formula; system; functional; remark; result
gaseous MoCl(CO)⁻; quintet, anion of: carbonylchloromolybdenum; ωB97X-D3(BJ); -; "distance between the molybdenum and chlorine atoms 2.447 Å; distance between the molybdenum and carbon atoms 1.954 Å; θ_C-Mo-Cl 180 °"
post-reaction complex in the gas-phase reaction of MoOCl4 with Si(OSiH3)3 to give MoOCl3 and SiCl(OSiH3)3; "doublet; second reactant: a molecular model of an E′ centre, which is a threefold Si with an unpaired electron; surface modeled: silica"; ωB97X-D3(BJ); -; "interatomic distance R(Mo-Cl) for the bond cleaved during the reaction 2.62 Å; Mayer bond order of the Mo–Cl bond broken in the reaction 0.41; d(Si–Cl) for the bond formed by the reaction 2.09 Å; Mayer bond order of the Si–Cl bond formed in the reaction 0.96"
the transition state of the gas-phase reaction MoCl5 + Si(OH)2(OSiH3)2 → Mo(OSi(OH)(OSiH3)2)Cl4 + HCl; "doublet path; second reactant: a molecular model of a geminal silanol; surface modeled: silica"; ωB97X-D3(BJ); -; "r(Mo–Cl) for the bond being broken 2.60 Å; Mo-Cl Mayer bond order (breaking bond) 0.61; r(H–O) for the bond being broken 1.28 Å; H-O Mayer bond order (breaking bond) 0.31; length of the forming Mo–O bond 1.95 Å; Mayer bond order of the forming Mo-O bond 0.69"
gaseous MoCl(NCMe)2⁻; triplet, rearranged, anion of: bis(acetonitrile)chloromolybdenum; ωB97X-D3(BJ); -; "distance between the molybdenum and chlorine atoms 2.476 Å; minimum Mo-N distance 1.847 Å"
gaseous MoClBr4⁺; singlet, cation of: tetrabromochloromolybdenum; ωB97X-D3(BJ); a ground state's spin is unsure; "distance between the molybdenum and chlorine atoms 2.219 Å; minimum Mo–Br distance between central atom and ligand 2.277 Å; longest Mo(center)–Br(ligand) distance 2.357 Å; smallest Br–Mo–Br valence angle 86 °; largest Br–Mo–Br bond angle 139 °; minimum Br-Mo-Cl angle 86 °"
pre-reaction complex of the gas-phase insertion MoOCl3 + SiH2 → MoO(SiH2Cl)Cl2; doublet state; ωB97X-D3(BJ); -; "interatomic distance R(Mo-Cl) for the bond cleaved during the reaction 2.42 Å; Mayer bond order of the Mo–Cl bond broken in the reaction 0.56; d(Mo–Si) for the bond formed by the reaction 3.66 Å; Mayer bond order of the Mo–Si bond formed in the reaction 0.04; d(Si–Cl) for the bond formed by the reaction 2.18 Å; Mayer bond order of the Si–Cl bond formed in the reaction 0.81"
reactant complex (RC) for MoOCl4 + Si(OH)2(OSiH3)2 → MoO(OSi(OH)(OSiH3)2)Cl3 + HCl in the gas phase; "singlet; second reactant: a molecular model of a geminal silanol; surface modeled: silica"; ωB97X-D3(BJ); -; "interatomic distance R(Mo-Cl) for the bond cleaved during the reaction 2.30 Å; Mayer bond order of the Mo–Cl bond broken in the reaction 1.05; interatomic distance R(H-O) for the bond cleaved during the reaction 0.97 Å; Mayer bond order of the H–O bond broken in the reaction 0.90; d(Mo–O) for the bond formed by the reaction 2.40 Å; Mayer bond order of the Mo–O bond formed in the reaction 0.21"
transition state for protolytic elimination of HCl from MoCl5 + HN(CH3)2 to form Mo(N(CH3)2)Cl4 in the gas phase; on the doublet surface; ωB97X-D3(BJ); -; "r(Mo–Cl) for the bond being broken 2.72 Å; Mo-Cl Mayer bond order (breaking bond) 0.50; r(H–N) for the bond being broken 1.48 Å; H-N Mayer bond order (breaking bond) 0.20; length of the forming Mo–N bond 1.99 Å; Mayer bond order of the forming Mo-N bond 0.87"